{"formula": "Mg4In3Ga2", "sg": "C2/m", "case": "(001) surface, 8.9 Å film", "xc": "r2SCAN meta-GGA", "work function [eV]": 4.32}
{"formula": "Ir₃Nb₂Mg", "sg": "P4/mmm, tetragonal", "case": "neutral Ir-on-Mg antisite defect, 24-atom cell", "xc": "r²SCAN+SOC", "density of states within about 0.4 eV of the Fermi level [states/eV per atom]": 0.861}